Calculated properties

monoclinic titanium orthosilicate in P2; SevenNet-0+D3(BJ) (machine-learned potential) (remark: without LO-TO splitting); ω_max(Γ): 1099 cm⁻¹
monoclinic ordered CuCl0.25I0.75 in Cm; GFN1-xTB (tight binding) (remark: without LO-TO splitting); ω_max(Γ): 216 cm⁻¹
hexagonal strontium indium arsenide SrIn2As2 in P6_3/mmc, uniaxial strain ∥ [11-20]: -3.6%; MACE-MPA-0 (machine-learned potential) (remark: without LO-TO splitting); ω_max(Γ): 190 cm⁻¹
LiAg2As in Fm-3m; SevenNet-l3i5 (machine-learned potential) (remark: without LO-TO splitting); ω_max(Γ): 276 cm⁻¹
cubic Sc-Co compound ScCo2 in Fd-3m; PBEsol (remark: without LO-TO splitting); ω_max(Γ): 332 cm⁻¹
NiAu2Sn in F-43m; MACE-MPA-0 (machine-learned potential) (remark: without LO-TO splitting); ω_max(Γ): 129 cm⁻¹
monoclinic BiPO5 in Cc; MACE-MPA-0 (machine-learned potential) (remark: without LO-TO splitting); ω_max(Γ): 1144 cm⁻¹
AlIn3As4 in P-43m, on the lattice of AlGa3As4; LDA (remark: without LO-TO splitting); ω_max(Γ): 421 cm⁻¹
rhombohedral CdHgSTe in R3m, at p = 0.5 GPa; MACE-MPA-0 (machine-learned potential) (remark: without LO-TO splitting); ω_max(Γ): 225 cm⁻¹
PbZnSSe in R3m; PBEsol (remark: without LO-TO splitting); ω_max(Γ): 213 cm⁻¹
In4Sb3P in P-43m; r2SCAN (remark: without LO-TO splitting); ω_max(Γ): 274 cm⁻¹
orthorhombic stannous oxide in Pmn2_1; LDA (remark: without LO-TO splitting); ω_max(Γ): 473 cm⁻¹